Calculated properties

According to r2SCAN, an O atom (bonded to 1 Ga and 3 Zn; 3.82 Å from the defect) at interstitial H (charge -1; as a hydroxyl; nearest metals In at 2.5 Å, In at 2.5 Å, In at 2.8 Å, Zn at 2.8 Å and In at 3.0 Å) in amorphous InGaZnO4 quenched at 270 K/ps (remark: such values missed their lab check; a learned potential made the glass; metals trap two of the electrons, and in HSE06 such forms are almost never as stable as charge +1) has a nuclear quadrupole coupling constant C_Q of ¹⁷O of 1.90 MHz and an asymmetry ηQ of the quadrupole coupling tensor of 0.74.